zinc blende Al0.67Sc0.33N with Zn on 2.08% of the cation sites and Si on 2.08% of the cation sites, stress-free, one quasi-random Al30Sc16SiZnN48 cell by DFT (PBEsol) (remark: not checked against measurements) → total energy relative to the wurtzite structure 95.9 meV per formula unit
layered hexagonal phase of AlN containing beryllium at 16.7% and tin at 16.7% of the cation sites, constrained to stay flat, no applied stress, one SQS realization with cell contents Al$_{32}$Be$_{8}$Sn$_{8}$N$_{48}$ by r2SCAN meta-GGA (remark: not checked against measurements) → total energy relative to the wurtzite structure 297.5 meV per formula unit
layered hexagonal (held flat) GaN with Sr on 4.17% of the cation sites and Zr on 4.17% of the cation sites, stress-free, one quasi-random Ga44Sr2Zr2N48 cell by DFT (PBEsol) (remark: not checked against measurements) → total energy relative to the wurtzite structure 403.0 meV per formula unit
rock salt AlN with Be on 16.7% of the cation sites and Ti on 16.7% of the cation sites, stress-free, one quasi-random Al32Be8Ti8N48 cell by DFT-LDA (remark: the same calculation in r2SCAN+rVV10 missed its lab check) → total energy relative to the wurtzite structure 123.4 meV per formula unit
rock salt-type AlN:Fe (8.33% of cations), no applied stress, one SQS realization with cell contents Al$_{44}$Fe$_{4}$N$_{48}$ by DFT-LDA (remark: the same calculation in r2SCAN+rVV10 missed its lab check; an electronic state is unsure) → total energy relative to the wurtzite structure 103.8 meV per formula unit
ZnS, layered hexagonal, buckling suppressed by constraint, Cd dopant on 50% of cation sites, no applied stress, one SQS realization with cell contents Zn$_{24}$Cd$_{24}$S$_{48}$ by r²SCAN+rVV10 (remark: not checked against measurements) → total energy relative to the wurtzite structure 254.9 meV per formula unit
layered hexagonal (held flat) AlN with Dy on 25% of the cation sites, stress-free, one quasi-random Al36Dy12N48 cell by DFT (PBEsol) (remark: not checked against measurements) → total energy relative to the wurtzite structure 204.8 meV per formula unit
rocksalt-structured AlN with 16.7% of its cation sites taken by Li and 16.7% by Ta, no applied stress, one SQS realization with cell contents Al$_{32}$Li$_{8}$Ta$_{8}$N$_{48}$ by r2SCAN meta-GGA (remark: the same calculation in r2SCAN+rVV10 missed its lab check) → total energy relative to the wurtzite structure 23.6 meV per formula unit
Ca-Sn codoped zincblende AlN with 4.17% and 4.17% of the cations replaced, respectively, no applied stress, one SQS realization with cell contents Al$_{44}$Ca$_{2}$Sn$_{2}$N$_{48}$ by DFT-LDA (remark: not checked against measurements) → total energy relative to the wurtzite structure 57.1 meV per formula unit
rock salt GaN with Zn on 8.33% of the cation sites and Ge on 8.33% of the cation sites, stress-free, one quasi-random Ga40Zn4Ge4N48 cell by r²SCAN+rVV10 (remark: this method missed its lab check) → total energy relative to the wurtzite structure 834.5 meV per formula unit
rock-salt Zn$_{0.67}$Mg$_{0.33}$O with 12.5% Al substitution and 6.25% compensating cation vacancies (both per cation site), no applied stress, one SQS realization with cell contents Zn$_{23}$Mg$_{16}$Al$_{6}$O$_{48}$ by HSE06 on r²SCAN+rVV10 geometries (remark: the same calculation in r2SCAN+rVV10 missed its lab check) → total energy relative to the wurtzite structure 46.3 meV per formula unit
In-Gd codoped zincblende AlN with 12.5% and 12.5% of the cations replaced, respectively, no applied stress, one SQS realization with cell contents Al$_{36}$In$_{6}$Gd$_{6}$N$_{48}$ by HSE06 on r²SCAN+rVV10 geometries (remark: not checked against measurements) → total energy relative to the wurtzite structure 58.7 meV per formula unit
zinc-blende-type Zn$_{0.67}$Mg$_{0.33}$O alloyed with Al, with cation-site fractions of 4.17% Al and 2.08% compensating vacancies, no applied stress, one SQS realization with cell contents Zn$_{29}$Mg$_{16}$Al$_{2}$O$_{48}$ by DFT (PBEsol) (remark: not checked against measurements) → total energy relative to the wurtzite structure 31.2 meV per formula unit
rocksalt-structured AlN with 4.17% of its cation sites taken by Be and 4.17% by Zr, no applied stress, one SQS realization with cell contents Al$_{44}$Be$_{2}$Zr$_{2}$N$_{48}$ by HSE06 on r²SCAN+rVV10 geometries (remark: the same calculation in r2SCAN+rVV10 missed its lab check) → total energy relative to the wurtzite structure 293.3 meV per formula unit
layered hexagonal phase of AlN containing lithium at 2.08% and titanium at 4.17% of the cation sites, constrained to stay flat, no applied stress, one SQS realization with cell contents Al$_{45}$Ti$_{2}$LiN$_{48}$ by r2SCAN meta-GGA (remark: not checked against measurements) → total energy relative to the wurtzite structure 178.5 meV per formula unit
Sr-Hf codoped zincblende AlN with 4.17% and 4.17% of the cations replaced, respectively, no applied stress, one SQS realization with cell contents Al$_{44}$Sr$_{2}$Hf$_{2}$N$_{48}$ by DFT-LDA (remark: not checked against measurements) → total energy relative to the wurtzite structure 70.0 meV per formula unit